First-principles data

BaSrZr2O6 [Pmn21] by PBE -> mean distance from Ba to its 8 nearest neighbours 2.872 Å